When an interstitial H atom in diamond (carbon) (neutral charge state with 1 unpaired electron) is calculated with r²SCAN, the minimum principal value of the onsite force-constant tensor Φ_ii of the hydrogen atom is 4.1 eV/Å², the intermediate principal on-site spring constant k_mid of hydrogen is 4.1 eV/Å² and the largest eigenvalue of the on-site force-constant matrix of H is 25.2 eV/Å².

When H on the N site in beta-trisilicon tetranitride (site: N, Wyckoff 2c (3-fold axis), charge state: +2) is calculated with r²SCAN (remark: rough, as a distortion around the defect is nearly unstable), the minimum principal value of the onsite force-constant tensor Φ_ii of the hydrogen atom is 3.0 eV/Å², the intermediate principal on-site spring constant k_mid of hydrogen is 4.5 eV/Å² and the largest eigenvalue of the on-site force-constant matrix of H is 4.7 eV/Å².

We ran r²SCAN on H on the N site in boron nitride [F4̄3m] (net charge +2 e) and found that its minimum principal value of the onsite force-constant tensor Φ_ii of the hydrogen atom is 3.9 eV/Å², its intermediate principal on-site spring constant k_mid of hydrogen is 3.9 eV/Å² and its largest eigenvalue of the on-site force-constant matrix of H is 5.2 eV/Å².

When an interstitial H atom in zinc-blende Ge₀.₅Si₀.₅ [F4̄3m] (ordered structure, +1 charge state) is calculated with r²SCAN (remark: rough, as an atom is too loosely held to be harmonic), the minimum principal value of the onsite force-constant tensor Φ_ii of the hydrogen atom is 0.4 eV/Å², the intermediate principal on-site spring constant k_mid of hydrogen is 0.4 eV/Å² and the largest eigenvalue of the on-site force-constant matrix of H is 15.1 eV/Å².

We ran r²SCAN on H on the P site in zinc-blende aluminum monophosphide (uncharged defect, hydrogen relaxed away from the ideal site, effectively an interstitial with an adjacent vacancy) and found that its minimum principal value of the onsite force-constant tensor Φ_ii of the hydrogen atom is 1.7 eV/Å², its intermediate principal on-site spring constant k_mid of hydrogen is 1.9 eV/Å² and its largest eigenvalue of the on-site force-constant matrix of H is 6.1 eV/Å².

When H on Sb's site in AlSb [F-43m] (charge -2, H relaxed off the site, like an interstitial beside a vacancy) is calculated with HSE06 (remark: from a small supercell, whose images affect the defect strongly; rough, as an atom is too loosely held to be harmonic), the minimum principal value of the onsite force-constant tensor Φ_ii of the hydrogen atom is 0.8 eV/Å², the intermediate principal on-site spring constant k_mid of hydrogen is 0.8 eV/Å² and the largest eigenvalue of the on-site force-constant matrix of H is 10.2 eV/Å².

When an interstitial H atom in zinc-blende indium monophosphide [F4̄3m] (net charge +1 e) is calculated with PBEsol (remark: rough, as an atom is too loosely held to be harmonic), the minimum principal value of the onsite force-constant tensor Φ_ii of the hydrogen atom is 0.5 eV/Å², the intermediate principal on-site spring constant k_mid of hydrogen is 0.5 eV/Å² and the largest eigenvalue of the on-site force-constant matrix of H is 18.5 eV/Å².